We ran MGGAC on Al$_4$NiPtAgCo [#25] ((2,2) superlattice) and found that its average DOS within approximately ±0.4 eV of the Fermi level is 0.370 states/eV per atom.

When MnLi$_2$Br$_2$Cl$_2$ [#65] ((1,1) superlattice) is calculated with HISS, the theoretical E$_{gap}$ is 5.4 eV.